Computed values

Compound; Case; Theory; Remark; Result
bare Ir(111); F atom (bonded to Ir of the surface) of reacted SF4 (split into F3S (on Ir) and F (on Ir)), coverage 0.98 per nm²; RPBE ΔSCF on r²SCAN+rVV10 geometries; "not checked against measurements; other products may be lower"; F 1s CLS w.r.t. site-averaged S-bound F in SF₄(g) (adsorbate-free surface WF added) -6.53 eV
surface-hydroxylated m-HfO₂(-111) (2.3 OH_t and 2.3 OH_br per nm²); "F atom (bonded to Si, and to Hf of the surface; one of 2 alike) of intact adsorbed SiF4, surface coverage 0.76 nm⁻²"; HSE06 ΔSCF on r²SCAN+rVV10 geometries; not checked against measurements; F 1s BE shift (reference: F attached to Si in SiF₄ vapor) -3.88 eV
clean W(110) surface; "F atom (bonded to C; one of 5 alike) of intact adsorbed hexafluoroacetylacetone (enol), surface coverage 0.88 nm⁻²"; r²SCAN ΔSCF on r²SCAN+rVV10 geometries; not checked against measurements; "core-level F 1s binding-energy shift (relative to F bonded to C in gaseous Hhfac, 1.34 Å from its heavy neighbour, after adding the adsorbate-free surface's work function) -2.08 eV; initial-state part of the F 1s shift (relative to F bonded to C in gaseous Hhfac, 1.34 Å from its heavy neighbour, after adding the adsorbate-free surface's work function) -0.12 eV; final-state (screening) part of the F 1s shift (relative to F bonded to C in gaseous Hhfac, 1.34 Å from its heavy neighbour, after adding the adsorbate-free surface's work function) -1.96 eV"
AlN(0001) with three NH₂ and one NH₃ per four outermost Al atoms, one on each; "F atom (no bond to the surface; accepting 3 H bonds from N) of reacted hexafluorobutadiene (split into C4HF5 (with H from the slab, on N) and F (with no bond to the surface)), surface coverage 1.00 nm⁻²"; HSE06 ΔSCF on r²SCAN+rVV10 geometries; "not checked against measurements; the slab has an unscreened polarization field; other products may be lower"; ΔBE(F 1s) vs. F bonded to C at 1.35 Å in C₄F₆(g) -7.61 eV
pristine (0001) facet of α-phase Al₂O₃; "F atom (bonded to W, and to Al of the surface; F-W 2.09 Å, F-surface Al 1.80 Å) of intact adsorbed WF6, surface coverage 0.73 nm⁻²"; PBEsol ΔSCF on r²SCAN+rVV10 geometries; "not checked against measurements; partly dissociated, with a bond stretched by over 18%; at best metastable, as a reacted form is lower; a bond of the surface opens"; F 1s BE shift (reference: F attached to W in WF₆ vapor) -1.76 eV
Si (silicon); O-F pair (Oᵢ–Fᵢ), charge -1, atom: F with 1 Si at 1.84 Å and 1 O at 2.38 Å, part of the defect; HSE06 ΔSCF on r²SCAN geometries; "such values missed their lab check, which had only other elements; one k-point can split like atoms by about 0.3 eV"; F 1s core-level binding energy shift relative to interstitial F in charge state +1 -4.44 eV
α-cristobalite SiO2(101) with 4.9 single silanols per nm²; F atom (bonded to Nb) of intact adsorbed NbF5, coverage 0.61 per nm²; r²SCAN ΔSCF on r²SCAN+rVV10 geometries; not checked against measurements; "ΔBE(F 1s) vs. F bonded to Nb at 1.84 Å in NbF₅(g) -1.05 eV; initial-state part of the F 1s shift (relative to F bonded to Nb in gaseous NbF5, 1.84 Å from its heavy neighbour) -0.30 eV; final-state (screening) part of the F 1s shift (relative to F bonded to Nb in gaseous NbF5, 1.84 Å from its heavy neighbour) -0.75 eV"
amorphous InGaZnO₄ surface with OH at an areal density of 6.9 nm⁻²; "F atom (in C5HF6O2; bonded to C; one of 6 alike) of reacted hexafluoroacetylacetone (enol) (split into C5HF6O2 (on Ga) and H (on O)), surface coverage 0.86 nm⁻²"; r²SCAN ΔSCF on r²SCAN+rVV10 geometries; "not checked against measurements; one small patch, and a learned potential made the glass; the surface is metastable, as it has a lower form; other products may be lower"; "F 1s binding energy minus that of F bonded to C in gaseous hexafluoroacetylacetone at 1.35 Å from its non-hydrogen neighbor -0.95 eV; initial-state part of the F 1s shift (relative to F bonded to C in gaseous Hhfac, 1.35 Å from its heavy neighbour) -0.23 eV; final-state (screening) part of the F 1s shift (relative to F bonded to C in gaseous Hhfac, 1.35 Å from its heavy neighbour) -0.72 eV"